## ZnMnSb [#11]
DFT (r2SCAN) results
formation energy: -0.12 eV/atom